| Crystal | Symmetry | Theory | Lightness in the CIE L*a*b* color space | a* value | CIELAB b* | Chroma C* |
|---|---|---|---|---|---|---|
| Zr$_2$Cu$_2$Al | Cmmm, no. 65 | r²SCAN | 78 | 0.00 | 3 | 3 |
| La$_3$Cu$_4$Si$_4$ | Immm, no. 71 | r²SCAN | 75 | 0.00 | -1 | 1 |
| TiPd$_6$Pt | P4/mmm, no. 123 | r²SCAN | 86 | 0.00 | 2 | 2 |
| Ir$_4$SiP | P4/mmm, no. 123 | r²SCAN | 73 | 19 | 7 | 20 |